First-principles data

The etch step (*Ge)GeCl3 + Cl(g) → *Ge• + GeCl4(g) (Cl• breaking the last Ge-Ge back bond; once the site has reacted with 2 Cl2) on Si0.5Ge0.5(100)-(2×1), with one Cl on each dimer atom (at a site where one Ge atom starts bonded to Cl at 2.17, Cl at 2.17, Cl at 2.18, Ge at 2.57 Å, 1.22 nm² cell) was studied in rev-vdW-DF2//r2SCAN+rVV10 (remark: not checked against measurements; includes the strain of a crowded layer; one random arrangement of the alloy), where its desorption energy of the gaseous reaction product equals 0.33 eV. The etch step (*O)Si(CH3)3 + HF(g) → (*O)SiF(CH3)2 + CH4(g) (HF replacing CH3) on methyl-capped low-cristobalite SiO2(101) with 2.4 trimethylsiloxyl groups and 2.4 OH per nm² (surface unit cell of 1.63 nm²) was studied in HSE06-D3(BJ)//r2SCAN+rVV10 (remark: not checked against measurements; a better way to the gas may need less), where its desorption energy of the gaseous reaction product equals 0.20 eV. The etch step *MoF2 + *F → MoF3(g) (the Mo is an adatom, and takes F from the terrace) on Mo(110) with 0.9 F per nm² on its terrace (1.12 nm² cell) was studied in r2SCAN+rVV10 (remark: not checked against measurements; a structure isn't fully relaxed; the open-shell product is less sure), where its desorption energy of the gaseous reaction product equals 3.96 eV. The etch step *RuCl2 + *Cl → RuCl3(g) (the Ru is an adatom, and takes Cl from the terrace) on Ru(0001) with 4.0 Cl per nm² on its terrace (1.01 nm² cell) was studied in rev-vdW-DF2//r2SCAN+rVV10 (remark: not checked against measurements; a structure isn't fully relaxed; other bonds change too; the open-shell product is less sure), where its energy to desorb the gaseous product from its lowest-energy adsorbed form found equals 4.87 eV. Within rev-vdW-DF2//r2SCAN+rVV10, the etch step (*N)2SiF2 + HF(g) + iPrOH(g) → (*N)SiF3 + *NH + CH3(CH(CH3)(OH))(g) (HF breaking the Si-N back bond, with iPrOH as the proton's relay; once the site has reacted with 1 HF; the site also has a dative bond to *NH2) on NH2/NH-terminated β-Si3N4(0001) (6.0 NH2/nm², 6.0 NH/nm²) (1.50 nm² supercell) (remark: not checked against measurements; a better way to the gas may need less) is found to have an energy required to desorb the volatile reaction product of 0.52 eV. The reaction H* + H* → H2(g) (recombinative desorption; both atoms leave one Ge atom) with both atoms from the first of two neighbouring top atoms that aren't dimerised (GeH-H and GeH-H) on H-terminated Ge(001)-(2×1) under −3.0% in-plane strain (surface cell area 2.41 nm²) was studied in rev-vdW-DF2//r2SCAN+rVV10 (remark: not checked against measurements; includes a rearrangement after desorption), where its energy cost of desorbing the gaseous product from the surface equals -0.25 eV. Within HSE06-D3(BJ)//r2SCAN+rVV10 with a CCSD(T) cluster correction, the reaction SnH2* → Sn* + H2(g) (elimination from an adsorbed fragment; the group's H leaves with one of its own H atoms) bridging neighbouring atoms of two dimers in one row (Si and Si) on otherwise hydrogen-covered, 2×1-reconstructed (001) surface of silicon (2.36 nm² surface cell) (remark: not checked against measurements; includes a rearrangement after desorption) is found to have a ΔE for desorption of the volatile product of -0.33 eV. The etch step *AlF2 + *O + HF(g) + H2O(g) → *AlF2-F + *O-H + H2O(g) (HF splitting its H-F bond over AlF2 and O, with H2O as the proton's relay) on amorphous Al2O3 with 7.2 F per nm² (at a site with one Al that starts bonded to F at 1.65, F at 1.72, O at 1.79 and O at 1.82 Å, 1.11 nm² cell) was studied in rev-vdW-DF2//r2SCAN+rVV10 (remark: not checked against measurements; a better way to the gas may need less; one patch of a glass that a learned potential made; one site of one small amorphous model; other bonds change too; the surface is metastable, as it has a lower form), where its energy required to desorb the volatile reaction product equals 0.97 eV. Within HSE06-D3(BJ)//r2SCAN+rVV10, the etch step *HfCl2 + *O + HF(g) + H2O(g) → *HfCl2-F + *O-H + H2O(g) (HF splitting its H-F bond over HfCl2 and O, with H2O as the proton's relay) on monoclinic HfO2(-111) after chlorination, carrying 2.3 terminal Cl/nm² and 6.9 bridging Cl/nm² (at a site where one Hf atom starts bonded to O at 1.98, O at 2.03, O at 2.06, O at 2.17, O at 2.31, Cl at 2.42, Cl at 2.73 Å, 1.31 nm² cell) (remark: not checked against measurements; a better way to the gas may need less; includes the strain of a crowded layer) is found to have a desorption energy of the gaseous reaction product of 0.69 eV. Within RPBE//r2SCAN+rVV10, the etch step *W + *F → WF(g) (the W is an adatom, and takes F from the terrace) on F-covered W(110) (0.9 F atoms per nm² on the terrace) (surface unit cell of 1.13 nm²) (remark: not checked against measurements; a structure isn't fully relaxed; the open-shell product is less sure) is found to have a desorption energy of the gaseous reaction product of 5.62 eV. Within rev-vdW-DF2//r2SCAN+rVV10, the etch step *Ti + *OH + HCl(g) → *Ti-Cl + H2O(g) (HCl turning OH into H2O, with its Cl going to Ti; once the site has reacted with 1 HCl) on pristine tetragonal SrTiO3(001) with TiO2 termination (surface unit cell of 1.21 nm²) (remark: not checked against measurements; a better way to the gas may need less) is found to have a desorption energy of the gaseous reaction product of 1.08 eV.